Calculated properties

When wurtzite Zn0.67Mg0.33O with Sc on 12.5% of the cation sites and compensating vacancies on 6.25% of the cation sites (stress-free, one quasi-random Zn23Mg16Sc6O48 cell) is calculated with r²SCAN+rVV10, the ECN(O) is 3.8 and the mean interatomic distance from O to its bonded neighbors is 1.979 Å. When a C atom (in C5H16NSi, which has no bond to the surface; bonded to 3 H and Si; one of 3 alike) of reacted SiMe3(NMe2) (turned into C5H16NSi (with H from the slab, with no bond to the surface)) on OH-terminated amorphous Ta₂O₅ (4.7 OH nm⁻²) (at a coverage of 0.79/nm²) is calculated with r²SCAN on r²SCAN+rVV10 geometries (remark: one small patch, and a learned potential made the glass; the surface is metastable, as it has a lower form; other products may be lower), the net Bader charge of the carbon atom in the ground state is -0.81 e, the Bader charge on core-ionised C, counting the hole's positive charge is -1.43 e, the adsorbate's uptake of Bader electrons in response to core ionisation (overstates the charge transfer) is 0.06 and the max–min spread in initial-state C 1s chemical shifts among like atoms is 0.48 eV. We ran ωB97M-V/SMD//B3LYP-D4 on the aqueous cleavage of the In-As bond of In(OH)2(H2O)-AsH2 (a cluster model of InAs) by acid hydrolysis with H3O⁺ (4 further explicit waters, etchant at 1 mol/L, hydrolysis) (remark: this method missed its lab check; the metal has fewer neighbors than in many solids, so may react far more easily than its film; the metal may hold too few waters; ωB97M-V's barriers on metals are below measured ones) and found that its Gibbs free energy of activation ΔG‡ at 25 °C for the greatest climb from the reactants or any previously reached minimum is 95.8 kJ mol⁻¹ and its lg(k/s⁻¹) per bond from Eyring theory at 25 °C and c(etchant) = 1 mol/L is -4.0. We ran HISS on the complex formed by a vacant nitrogen site and arsenic replacing nitrogen in gallium mononitride (total magnetic moment 1 μB for q = +2 and 0 μB for q = +1) (remark: one charge is never the lowest (negative U); this method missed its lab check) and found that its (+2/+1) thermodynamic transition level above the valence band edge is 0.87 eV and its (+2/+1) thermodynamic transition level below the conduction band edge is 3.19 eV. We ran LAK on r²SCAN geometries on an O atom (bonded to 2 Ga and 2 Zn; 3.13 Å from the defect) at interstitial H (charge -1; as a hydroxyl; nearest metals Zn at 2.3 Å, Zn at 2.4 Å, Zn at 2.6 Å, Ga at 2.8 Å and Ga at 3.5 Å) in amorphous In-Ga-Zn oxide (In:Ga:Zn = 1:2:1) (remark: such values missed their lab check; a learned potential made the glass; metals trap two of the electrons, and in HSE06 such forms are almost never as stable as charge +1; includes a lasting rearrangement of the glass) and found that its electric quadrupole coupling constant C_Q of the O-17 nucleus is -3.63 MHz. We ran HSE06 on r²SCAN geometries on the F-43m AlP host with cadmium incorporated at 3.12% of the aluminum lattice positions (7.6×10²⁰ cm⁻³) (periodic charge-neutral doping, pristine r2SCAN lattice constants, SOC not included) (remark: this method missed its lab check; the mass is rough, as the band is strongly mixed) and found that its hole optical mass is 0.646 m0 and its Drude plasma frequency is 1.27 eV. We ran transition-state theory on RPBE//r²SCAN+rVV10 on the reaction O-H* + Si2Cl6 → O-Si(SiCl3)Cl2* + HCl (first ligand exchange; SiCl3 = trichlorosilyl) on hydroxylated anatase TiO2(001), with 4.7 terminal OH per nm² (1.28 nm² cell) (remark: r2SCAN+rVV10 missed its lab check on barriers; other bonds change too; the saddle may be that of another motion; this method's largest rise lies between other states) and found that its log10 of the gas-surface reaction rate in s⁻¹ per free site at a reactant gas pressure of 1 Torr and 100 °C is -13.7, its log10 of the gas-surface reaction rate in s⁻¹ per free site at a reactant gas pressure of 1 Torr and 200 °C is -10.9, its log10 of the gas-surface reaction rate in s⁻¹ per free site at a reactant gas pressure of 1 Torr and 300 °C is -9.0 and its log10 of the gas-surface reaction rate in s⁻¹ per free site at a reactant gas pressure of 1 Torr and 400 °C is -7.7. We ran binary-encounter-Bethe (BEB) theory on G0W0 levels//ωB97X-D3(BJ) on gaseous BCl2(acac) (name: (acetylacetonato)dichloroborane) (remark: not checked against measurements) and found that its total electron impact ionisation cross-section at 12 eV is 0.785 Å², its total electron impact ionisation cross-section at 15 eV is 3.07 Å², its total electron impact ionisation cross-section at 20 eV is 8.05 Å², its total electron impact ionisation cross-section at 30 eV is 15.6 Å², its total electron impact ionisation cross-section at 50 eV is 22.0 Å² and its total electron impact ionisation cross-section at 70 eV is 23.5 Å². We ran LAK on r²SCAN geometries on a Zn atom (bonded to 3 O; to 4 O without the defect; 3.84 Å from the defect) at an O vacancy holding two H (charge 0; as two H on metals; the missing O was bonded to 2 Ga and 1 Zn; nearest metals Ga at 1.7 Å, Ga at 2.9 Å, Ga at 3.1 Å, Zn at 3.6 Å and Ga at 3.7 Å) in amorphous Ga-Zn oxide (Ga:Zn = 1:1) (remark: such values missed their lab check; a learned potential made the glass; includes a lasting rearrangement of the glass) and found that its ⁶⁷Zn quadrupolar coupling constant C_Q is 47.5 MHz. We ran DD-PBE0 on HSE06 geometries on the complex formed by sulfur replacing oxygen and sulfur replacing oxygen in monoclinic hafnium(IV) oxide in P2₁/c (charge -1, spin 1/2, on the O site with 3 Hf at a mean 2.08 Å and the O site with 3 Hf at a mean 2.08 Å, about C1 symmetry, nucleus: S with 4 Hf at 2.43 to 2.89 Å and 4 O at 2.65 to 2.74 Å, part of the defect, 2.45 Å from the atom with the most spin) (remark: the sign means little, as η is near 1) and found that its ³³S nuclear quadrupole coupling constant is 8.34 MHz. We ran r²SCAN+rVV10 on a parallel-plate capacitor of wurtzite-type Al₀.₆₇Sc₀.₃₃N(0001) with both Pt(111) plates grounded (8 cation planes thick, ordered alloy with zigzag chains of the rarer cation, fcc Pt strained to fit the film, abrupt single-domain model, with Sc in place of all the outermost cations at its top interface, polarized toward the top interface, at the interface that the polarization points away from) (remark: not checked against measurements) and found that its d(outermost film cations–first electrode plane) is 2.58 Å, its buckling of the interfacial electrode plane is 0.38 Å, its total Bader charge in the interface-side half of the electrode slab is 0.73 e/nm², its ⟨q_Bader⟩ of the film's outermost N atoms is -1.81 e and its signed distance from the film's outermost cation plane to its outermost nitrogen atom (outward positive) is 0.52 Å. We ran r²SCAN+rVV10 on the reaction O-H* + AlEt3 → O-AlEt2* + C2H6 (first ligand exchange) on OH-terminated amorphous InGaZnO₄ (6.9 OH nm⁻²) (calculated in a cell of 1.16 square nanometers) (remark: one patch of a glass that a learned potential made; charges from the smooth valence density) and found that its transition-state Bader charge of the reacting hydrogen atom is 0.45 e, its transition-state Bader charge of the reacting aluminum atom is 2.33 e and its transition-state Bader charge of the reacting carbon atom is -0.54 e.